Q: What does DFT-HSE06 give for the C-Sn pair (C_O–Sn_Hf) in baddeleyite-type hafnium dioxide (charge -1, spin 1/2, on the O site with 4 Hf at a mean 2.20 Å, about C1 symmetry, nucleus: O with 4 Hf at 2.14 to 2.23 Å, 2.73 Å from the atom with the most spin) (remark: this charge is never the stable one)?
A: The isotropic ¹⁷O hyperfine constant A_iso is -7.10 MHz, the ¹⁷O anisotropic HFCC A_aniso (A∥ = A_iso + 2A_aniso) is -3.80 MHz, the ¹⁷O quadrupole coupling constant is -0.77 MHz, the asymmetry parameter η is 0.38, the atomic spin population (Voronoi partitioning) is 0.023 electrons and the l = 0 projected spin population in the atom's PAW sphere is 0.001 electrons.